DFT results

compound, space group, system, method, remark, top optical phonon [cm⁻¹]
Hf6N2O, P-31m, under 7.5 GPa, MACE-MPA-0 (machine-learned potential), without LO-TO splitting, 507
CuSbSn, F-43m, -, DFT (LDA), without LO-TO splitting, 117
La2NiO2, I4/mmm, -, HSE12, without LO-TO splitting, 313
Cu3AgCl4, I-42m, "(001) biaxial strain, ε = -0.8%", DFT-HSE06, without LO-TO splitting, 226
Ta3CrMo2, P4/mmm, using the Ta3WMo2 cell parameters, DFT-PBEsol, without LO-TO splitting, 247
MgBiSbF12, P1, "+3% biaxial strain in the (001) plane, other dimensions held", PET-OMat-S+D3(BJ) (machine-learned potential), without LO-TO splitting, 667
Hf2N2Te, Immm, -, DFT-PBEsol, without LO-TO splitting, 658
AlBN2, Pmc21, at 4 GPa, DFT-r2SCAN, without LO-TO splitting, 1028
zirconium ditelluride (ZrTe2), R-3m, "(0001) biaxial strain, ε = -1%", rVV10, without LO-TO splitting, 203
MoWGe4, Cmmm, at 9 GPa, PET-OMat-S (machine-learned potential), without LO-TO splitting, 269
V5Cu, Cmmm, -, DFT-r2SCAN, without LO-TO splitting, 279
VCuZn6, P4/mmm, -, DFT-HSE06, without LO-TO splitting, 257
BaB2SnO6, R-3, -, DFT-r2SCAN, without LO-TO splitting, 1240
NaICl6, R-3, -, vdW-DF-C09, without LO-TO splitting, 291
Pt5IrGe2Si, Amm2, -, DFT-PBEsol, without LO-TO splitting, 345
ZrTiSe2Te2, P3m1, +0.5% uniaxial strain along [11-20], rVV10, without LO-TO splitting, 260